First-principles data

AM05 run on Co4GeSi [P-6m2] finished: density of states within about 0.2 eV of the Fermi level = 1.068 states/eV per atom
DFT (PBE) run on PdAg3Cu2Sn2 [Pm] finished: volume = 17.3 Å³ per atom